First-principles data

When the reaction HfCp(NMe2)3 → Hf(C5H5)(NMe2)2* + NMe2* (HfCp(NMe2)3 = (cyclopentadienyl)tris(dimethylamido)hafnium) at a full inhibitor layer of 1-octanethiol (bound by OctSH → C8H17S* + ½ H2; 6.1 per nm²) on clean W(110) surface (cell footprint 1.48 nm², gas pressure set to 10 Pa) is calculated with transition-state theory on r2SCAN+rVV10 (remark: not checked against measurements; a structure isn't fully relaxed; a surface atom is drawn up, over an unknown barrier; from a constrained structure, not a true saddle; the final products' energy is unknown; with estimated vibrations), the log10 of the net rate per site in s⁻¹, ignoring competing reactions (150 °C) is -137.5, the log10 of the net rate per site in s⁻¹, ignoring competing reactions (250 °C) is -112.6 and the log10 of the net rate per site in s⁻¹, ignoring competing reactions (350 °C) is -95.7.
We ran transition-state theory on optB88-vdW//r2SCAN+rVV10 on the reaction [C3H4F3S]* + Ru(EtCp)2 → EtCp* + [C3H4F3S]Ru(EtCp) (Ru(EtCp)2 = bis(ethylcyclopentadienyl)ruthenium) at a full inhibitor layer of CF3C2H4SH (bound by CF3C2H4SH → C3H4SF3* + ½ H2; 5.7 per nm²), less one molecule per cell, on clean Ru(0001) surface (cell footprint 1.57 nm², gas pressure set to 10 Pa) (remark: not checked against measurements; an inhibitor lifts off the surface, over an unknown barrier; from a constrained structure, not a true saddle; includes a rearrangement of the surface; the reference layer relaxed to a lower form; the top may be a constrained point on the way into the layer; with estimated vibrations) and found that its log10 of the rate constant of the reaction from the adsorbed state in s⁻¹ (250 °C) is -25.2.